With r2SCAN, we obtain for Li at the Σ5 (310)[001] symmetric tilt grain boundary in bcc Mo (substituting for Mo 1.2 Å from the boundary plane, one solute atom per 0.78 nm²) (remark: this method missed its lab check) an E_seg relative to a substitutional site in bulk Mo (negative if bound) of -0.36 eV.